Computed values

## C12H15N3S [P-1]
r2SCAN+rVV10 results
H–N nearest-neighbor distance: 1.02 Å
C–H nearest-neighbor distance: 1.08 Å
C–N nearest-neighbor distance: 1.28 Å
C–S nearest-neighbor distance: 1.69 Å

## ZnPaF6 [Fm-3m]
HSE results
max. abs. magnetic moment per Pa atom (within atomic spheres): 0.79 Bohr magnetons